Calculated properties

Within a mean-field microkinetic model on RPBE//rev-vdW-DF2 (worse than guessing on published processes), thermal ALD of Rh on Rh(111) using RhF6 and HCOOH (doses: 10 Pa for 2 s then 100 Pa for 10 s, with 5 s purges) (remark: this model missed its lab check; saturation is unsure, as dense layers rebuild the surface; no growth of Rh; that may be false, as this functional puts deposition too far uphill) is found to have a net growth per cycle (GPC) of Rh at 100 °C of 0.00 atoms/nm².